compound, case, method, remark, "lg θeq for molecular adsorption at 250 °C, with no reactions considered"
"methylated amorphous SiO2 (a model of SiOCH), with 2.8 Si-CH3 and 1.4 OH per nm²", "RuO4 adsorbed on a full inhibitor layer of (dimethylamino)dimethyl(octyl)silane (bound by SiMe2(nOct)(NMe2) + H* → SiC10H23* + C2H7N; 0.7 per nm²), 1.45 nm² cell, gas at 10 Pa", transition-state theory on optB88-vdW//r²SCAN+rVV10, not checked against measurements; one patch of a glass that a learned potential made; the slab may have a lower form; with estimated vibrations, -7.3
amorphous Si3N4 surface with 4.3 NH2 nm⁻² and 4.3 NH nm⁻², "bis(cyclopentadienyl)dihydridomolybdenum adsorbed, 10 Pa gas pressure, 1.16 nm² cell", transition-state theory on optB88-vdW//r²SCAN+rVV10, not checked against measurements; one patch of a glass that a learned potential made; the slab has a lower form, -4.9
clean Ru(0001), "(cyclopentadienyl)tris(dimethylamido)hafnium adsorbed on a full inhibitor layer of iodoethane (bound by EtI → C2H4* + I* + ½ H2; 2.5 per nm²), 10 Pa gas pressure, 1.57 nm² cell", transition-state theory on r²SCAN+rVV10, not checked against measurements; with estimated vibrations, -7.1
clean W(110), "methanesulfonic acid adsorbed, 10 Pa gas pressure, 1.13 nm² cell", transition-state theory on rev-vdW-DF2//r²SCAN+rVV10, "this method missed its lab check on desorption; a lower, reacted state exists", -3.4